We ran r2SCAN on Hf4NiCuAs2 [Pm] and found that its volume is 17 Å³ per atom.
We ran r²SCAN+U on AlCrTaO6 [P42nm] and found that its density is 6.56 g/cm³.
We ran r2SCAN on BaIr3Si7 [R-3c] and found that its unscreened plasma energy of free electrons is 1.84 eV, its least unscreened plasma energy over polarisations is 1.63 eV, its lowest plasmon is 21.52 eV, its sunlight absorbed by an opaque piece is 55 %, its daylight through a 10 nm film is 27 % and its width of hyperbolic range is 0.00 eV.
We ran r2SCAN on Ba8RhPd5 [I-4] and found that its shear modulus is 11.7 GPa, its Young's modulus is 30.7 GPa, its Poisson ratio is 0.31, its density is 6.21 g/cm³, its hydrostatic bulk modulus is 27.5 GPa and its universal anisotropy index is 0.56.
We ran r²SCAN+U on strontium manganese pyrophosphate (SrMnP2O7) [P21/c] and found that its elastic constant (C44) is 30.5 GPa, its elastic constant (C55) is 41.7 GPa, its elastic constant (C66) is 42.2 GPa, its elastic constant (C15) is 8.7 GPa, its elastic constant (C25) is 10.1 GPa and its elastic constant (C35) is 3.5 GPa.
When RbAgPaSe3 [Cmcm] is calculated with r²SCAN+rVV10, the calculated band gap is 0.8 eV.
We ran r2SCAN on CaPdSb [P-6m2] and found that its width of hyperbolic range is 0.14 eV and its mean interband ε2 from 800 to 2500 nm is 6.5.
We ran r²SCAN+rVV10 on Zn3AsI2Cl [Pm] and found that its formation energy is -0.6 eV per atom.
We ran r²SCAN+U on PbCuHgO4 [Imma] and found that its electrons per atom (filled shells, Hg 5d) is 9.9, its band centre from the Fermi level (filled shells, Hg 5d) is -5.27 eV, its electrons per atom (filled shells, O 2p) is 5.0 and its band centre from the Fermi level (filled shells, O 2p) is -2.67 eV.
We ran r²SCAN+rVV10 on BaCa3Pt [P-1] and found that its electrons per atom (filled shells, Ba 5p) is 6.0, its band centre from the Fermi level (filled shells, Ba 5p) is -14.31 eV, its electrons per atom (filled shells, Pt 5d) is 9.5 and its band centre from the Fermi level (filled shells, Pt 5d) is -3.27 eV.
When C4H7N2O3PZn [P212121] is calculated with r²SCAN+rVV10, the electron mass (along a) is 3.9 m_e, the electron mass (along b) is 5.1 m_e and the electron mass (along c) is 7.8 m_e.
We ran r²SCAN+rVV10 on RbPbIrBr6 [P-31c] and found that its formation energy is -0.9 eV per atom.
We ran r²SCAN+rVV10 on CsBaPaS4 [I4mm] and found that its electron density of states mass is 7.9 m_e, its effective density of conduction states at 300 K is 5.6e+20 per cm³, its distance to the next conduction band is 0.00 eV, its hole mass is 1.0 m_e, its hole density of states mass is 1.6 m_e and its effective density of valence states at 300 K is 5.1e+19 per cm³.
We ran r2SCAN on KOsF8 [P4/nmm] and found that its net magnetic moment is 0.0 μB per atom.
We ran r2SCAN on Ba2Cu3P4 [Ibam] and found that its mean Bader charge (Ba) is 1.31 e, its mean Bader charge (Cu) is 0.21 e and its mean Bader charge (P) is -0.82 e.
We ran r2SCAN on Zr2IrGa2 [P4/mnc] and found that its electrons per atom (filled shells, Ga 4p) is 2.4 and its band centre from the Fermi level (filled shells, Ga 4p) is -2.96 eV.
We ran r2SCAN on Ca2RuNbO6 [P21/m] and found that its mean Bader basin volume (Ca) is 11.4 Å³, its mean Bader basin volume (Ru) is 11.7 Å³, its mean Bader basin volume (Nb) is 8.8 Å³ and its mean Bader basin volume (O) is 12.4 Å³.
When Ce5Sb3 [P63/mcm] is calculated with r²SCAN+rVV10, the states at Fermi level with spin-orbit coupling is 0.62 per eV per atom.
We ran r2SCAN on La2NiScSe5 [Cmc21] and found that its mean Bader basin volume (La) is 21.3 Å³, its mean Bader basin volume (Ni) is 13.7 Å³, its mean Bader basin volume (Sc) is 11.0 Å³ and its mean Bader basin volume (Se) is 29.2 Å³.
We ran r²SCAN+rVV10 on C20H24CoN14O4 [P-1] and found that its other spins edge below the valence band top is 0.24 eV and its other spins edge above the conduction band bottom is 0.99 eV.
We ran r2SCAN on Sm2(CN2)NCl [Cmmm] and found that its mean Bader basin volume (Sm) is 17.0 Å³, its mean Bader basin volume (C) is 6.3 Å³, its mean Bader basin volume (N) is 15.8 Å³ and its mean Bader basin volume (Cl) is 28.4 Å³.
We ran r2SCAN on Ti4InPN2 [P-6m2] and found that its mean Bader basin volume (Ti) is 9.5 Å³, its mean Bader basin volume (In) is 25.2 Å³, its mean Bader basin volume (P) is 18.7 Å³ and its mean Bader basin volume (N) is 12.0 Å³.
When HPTeO5 [P-1] is calculated with r2SCAN, the calculated band gap is 1.9 eV.
When Sc3AgAl2 [P4/mmm] is calculated with r2SCAN, the plasma frequency is 3.32 eV, the rms Fermi velocity is 3.40 ×10⁵ m/s, the resistivity times mean free path is 17.1 ×10⁻¹⁶ Ω m², the lowest plasma frequency is 3.25 eV, the highest plasma frequency is 3.45 eV and the resistivity times mean free path along best axis is 14.6 ×10⁻¹⁶ Ω m².
We ran r²SCAN+rVV10 on Sc2TiTe4 [C2/m] and found that its elastic constant (C46) is 1.1 GPa.
We ran r2SCAN on La2Pt9Al16 [Immm] and found that its nearest neighbours (Pt–Al) is 2.51 Å and its nearest neighbours (La–Pt) is 3.31 Å.
We ran r2SCAN on Ti3Fe8Si [R3m] and found that its net magnetic moment is 1.2 μB per atom.
When BaAuSn4 [Cmcm] is calculated with r2SCAN, the interband ε2 (3 eV) is 12 and the interband ε2 (5 eV) is 4.3.
We ran r2SCAN on YSc5P6 [C2/m] and found that its shear modulus is 67.7 GPa, its Young's modulus is 166 GPa, its Poisson ratio is 0.22, its density is 3.55 g/cm³, its hydrostatic bulk modulus is 99.6 GPa and its universal anisotropy index is 0.31.
We ran r2SCAN on La4Ga3Si [Pmm2] (remark: metallic, and in good metals electrons carry most of the heat) and found that its bulk over shear modulus is 1.68, its longitudinal sound speed is 3.99 km/s, its transverse sound speed is 2.30 km/s, its mean sound speed is 2.55 km/s, its Debye temperature is 252 K and its minimum lattice thermal conductivity is 0.52 W/(m K).
We ran r2SCAN on LuRhPo [F-43m] and found that its sunlight absorbed by an opaque piece is 60 %, its daylight through a 10 nm film is 33 % and its mean interband ε2 from 800 to 2500 nm is 9.1.
We ran r²SCAN+rVV10 on CeAg3Br2Cl6 [C2/m] and found that its mean interband ε2 from 800 to 2500 nm is 4.1.